Simulation summary

Crystal & Space group & System & Functional & Computed Eg^dir [eV] \\
\hline
K1 Na1 Te1 (001) surface & Pnma & 18.8 Å thick & PBE0@PBE & 3.212 \\